DD-RSH-CAM run on zirconium orthosilicate (ZrSiO4) in I4_1/amd, no. 141, As substitutional on O, 1 in every 32 substituted finished: calculated widest band gap in the vicinity of the Fermi level = 3.215 eV, calculated ε(lowest unoccupied) − ε(highest occupied) = 3.215 eV, total spin magnetic moment of the cell = 1 Bohr magnetons, largest atomic spin magnetic moment = 0.341 Bohr magnetons [observed: undoped ZrSiO4 (body-centred tetragonal, I41/amd): band gap 6.5 eV (approximate experimental value)]
MN12-SX run on CuCs2BrCl6 in I4/mmm, no. 139 finished: calculated widest band gap in the vicinity of the Fermi level = 1.837 eV, calculated ε(lowest unoccupied) − ε(highest occupied) = 1.429 eV
LDA+U run on SrGeV2O8 in P-3, neutral Ge-on-V antisite, 36-atom cell finished: calculated widest band gap in the vicinity of the Fermi level = 3.255 eV, calculated ε(lowest unoccupied) − ε(highest occupied) = 0.000 eV
DD-PBE0 run on TiSi4C5 in Imm2, no. 44, neutral C-site vacancy (next to 2 Si and 2 Ti), simulation box of 50 atoms finished: calculated widest band gap in the vicinity of the Fermi level = 1.153 eV, calculated ε(lowest unoccupied) − ε(highest occupied) = 1.153 eV